Computed values

Crystal & Space group & Functional & Remark & Result \\
\hline
ZrWS$_4$ & P$\bar{6}$m2, No. 187 & PBE+D3(BJ) & - & cell volume per atom 19.3 Å^3/atom \\
Ge$_{11}$Si$_3$ & Cm, No. 8 & PET-OMAD-S (machine-learned potential) & - & formation enthalpy 0.01 eV atom⁻¹ \\
ordered Cs$_{1.5}$K$_{0.5}$AgAs & Pm, No. 6 & PBE & doubtful & static dielectric constant κ 13.8 \\
Sc$_5$InN$_6$ & P2/m, No. 10 & PBE & doubtful: it includes the strain energy of another functional's geometry & formation enthalpy -1.53 eV atom⁻¹ \\